Computed values

(010) orthorhombic titanium disilicide surface (#70), outer planes as cut: Si/Si/Ti/Si at depths of 0.0/0.6/1.4/2.1 Å, axes: 4.8 × 8.3 × 8.5 Å by r²SCAN+rVV10//rev-vdW-DF2 (remark: not checked against measurements) → work function 4.47 eV; vs experimental value: TiSi2 (Fddd): work function = 3.95 eV